Formula  Space group  System  Functional  Remark  Result
Ta-Nb-Pt compound TaNb2Pt3  P4/mmm, no. 123  -  DFT-PBEsol  -  cell volume per atom 16 Å³/atom
ordered PdNi2Zn0.5Cd2.5  I4/mmm, no. 139  -  DFT-r2SCAN  -  ΔHf -0.1 eV per atom
aluminum tin antimonide Al4SnSb  P4/mmm, no. 123  -  revTPSS  -  ΔHf 0.2 eV per atom
tetragonal SrC2  I4/mmm  +1.2% biaxial strain in the (110) plane  DFT-HSE06  -  computed band gap 3.0 eV
GaAlB2P4  Amm2  -  DFT-r2SCAN  doubtful  conduction-band effective mass 0.37 m0
In4Ga2P3As3  P3m1, no. 156  pressure: 1 GPa  evGW0@r²SCAN  -  computed smallest direct gap 0.933 eV
In2Al5As4Bi3  R3m  on the lattice of In2Al5As4Sb3  DFT-r2SCAN  -  average nearest-neighbor distance 2.528 Å; mean Bi-site bond distance (CN = 4) 2.715 Å
ordered Na0.75Li0.25HTe  P1, no. 1  -  DFT-r2SCAN  doubtful  compression modulus 10 GPa